First-principles data

* Hf<sub>2</sub>PbSi (100) (Pmn2<sub>1</sub>, no. 31), 7.9-Å-thick slab: GGA-PBE specific surface energy 1.2 J/m²
* tetragonal S<sub>2</sub>Si (110), 10.0-Å-thick slab: PBE+D3(BJ) (remark: doubtful: it includes the strain energy of another functional's geometry) specific surface energy 0.7 J/m²
* rock-salt YBi (Fm-3m), (001) surface, 15.6 Å film: r²SCAN (remark: doubtful: it includes the strain energy of another functional's geometry) specific surface energy 0.5 J/m²
* AlGaP<sub>2</sub> (100) (P-4m2, no. 115), 17.5-Å-thick slab: GGA-PBE specific surface energy 0.8 J/m²
* Ti2CN (R-3m), (11-20) surface, 4.5 Å film: GGA-PBE specific surface energy 3.3 J/m²
* Be<sub>2</sub>CdHgS<sub>4</sub> (11-20) (P3m1, no. 156), 3.7-Å-thick slab: PBE+D3(BJ) (remark: doubtful: it includes the strain energy of another functional's geometry) specific surface energy 0.4 J/m²
* Cu<sub>2</sub>LaSn<sub>2</sub> (100) (P4/nmm, no. 129), 9.0-Å-thick slab: PET-MAD-S 1.6 (machine-learned potential) specific surface energy 1.0 J/m²
* GeMn<sub>3</sub> (111) (Pm-3m, no. 221), 6.2-Å-thick slab: GGA-PBE (remark: doubtful: it includes the strain energy of another functional's geometry) specific surface energy 1.8 J/m²